First-principles data

Compound & Case & Functional & Remark & O 1s binding energy (referenced to the vacuum level of the adsorbate-free surface, calibrated to one measured line) [eV] & O 1s core-level shift with respect to the substrate line [eV] & ΔBE_initial(O 1s) vs. substrate peak [eV] & Relaxation contribution to the O 1s chemical shift with respect to the substrate peak [eV] \\
\hline
hydroxylated (1̄11) face of monoclinic-phase HfO₂ bearing 2.3 terminal and 2.3 bridging OH groups per square nanometer & surface O atom (bonded to H and Hf, and to Ru of the adsorbate; 0.1 Å above the adsorbate-free surface's top heavy atom) beside the adsorbed product of the step Ru(dmbd)(CO)3 → Ru(dmbd)(CO)2* + CO (dmbd = 2,3-dimethylbutadiene), surface concentration Γ = 0.76 nm⁻² & r2SCAN ΔSCF on r2SCAN+rVV10 geometries & its lab check passed, but had no case like this; the product may have lower forms & 536.33 & 1.13 & 0.46 & 0.67 \\